Compound	System	Functional	Remark	Binding energy (positive if bound) relative to a free NH radical, charge +2 before and after [eV]
regular C-C bond with added NH near the interface of SiO2 on the polar faces of 4H-SiC (model 4)	distance from interface 1 1.1 Å, within 4H-SiC, (0001) Si-face in contact with SiO2	DFT-r2SCAN	one site in one model; the defect moves or rebonds away from this site; a lower structure may be missing; not checked against measurements	3.78